Relaxed structures from a DFT study of the gas-phase silylation VOCl3 + Si2Cl6 → VO(SiCl3)Cl2 + SiCl4

They can include metastable forms and fragments. Learned potentials proposed many of the starting structures.

A free molecule (5 Cl, 1 O, 1 Si and 1 V atoms, singlet), relaxed in ωB97X-D3(BJ):
8
pbc="F F F"
V 1.183 0.212 -0.712
Cl 2.306 -1.28 0.319
Cl 1.235 2.317 -0.382
Cl -2.343 1.018 -0.304
Si -0.905 -0.177 0.469
Cl -1.446 -2.114 0.252
Cl -0.64 0.247 2.433
O 0.609 -0.224 -2.076
